Simulation summary

Q: What does WC give for tetragonal InGaY2N4 in P-42m, tetragonal?
A: The formation energy per atom is -0.80 eV/atom.

Q: What does DFT (LDA) give for a free-standing 2D crystal of ZrNBr (zirconium nitride bromide) (under an in-plane biaxial strain of -1%)?
A: The conduction-band effective mass is 0.57 m_0.

Task: estimate the DFT-PBEsol result for Hf5CuSn3 in P63/mcm (-1% biaxial strain in the (0001) plane).
Answer: ε_zz (z normal to the (0001) plane) 0.550 %

Task: estimate the MACE-MPA-0+D3(BJ) (machine-learned potential) result for tetragonal Sr2ZrSnO6 in P4/m, tetragonal.
Answer: softest optical mode frequency at q = 0 (negative if unstable) 49.02 cm^-1

Q: What does MACE-MPA-0 (machine-learned potential) give for tetragonal Eu2SnTiO6 in P4/mmm, tetragonal?
A: The stiffness matrix element C44 is 84.00 GPa.

Q: What does LAK give for a sheet of PbS (on the lattice of PbSe)?
A: The calculated minimum direct band gap is 2.393 eV.

Q: What does DFT-PBE give for monoclinic CdMnS2 in Cm, monoclinic (-1.2% uniaxial deformation along [100]) (remark: doubtful)?
A: The harmonic mean of the directional hole effective masses is 0.668 m_0.

Q: What does PBE+D3(BJ) give for monoclinic Nb2O5 (niobia) in P2_1/m, monoclinic (remark: doubtful)?
A: The ⟨d_NN⟩ is 1.844 Å and the minimum distance from Nb to any other atom is 1.717 Å.